An O atom (bonded to 1 Ga and 3 Zn at 1.88 to 2.07 Å) in amorphous InGaZnO4 of low density (5.53 g/cm³) (defect-free, quenched sample 4) was studied in HSE06 on r²SCAN geometries (remark: such values missed their lab check; a learned potential made the glass), where its C_Q(¹⁷O) equals -2.74 MHz.